Calculated properties

r2SCAN+rVV10 run on B adatom on Ag(111) finished: distance to the nearest Ag atom (at its lowest site) = 2.09 Å, height above the clean surface's outermost atom (at its lowest site) = 1.13 Å, Bader charge (at its lowest site) = 0.07 e, magnitude of its Hirshfeld spin moment (at its lowest site) = 0.00 μB, energy in the hcp hollow less that in the fcc hollow = 0.002 eV
r2SCAN+rVV10 run on single Ru adatom on a pseudomorphic Ag monolayer on Ru(0001) (remark: the added element's arrangement is assumed) finished: distance to the nearest Ag atom (at its lowest site) = 2.68 Å, height above the clean surface's outermost atom (at its lowest site) = 2.13 Å, Bader charge (at its lowest site) = 0.19 e, magnitude of its Hirshfeld spin moment (at its lowest site) = 2.86 μB, energy in the hcp hollow less that in the fcc hollow = 0.019 eV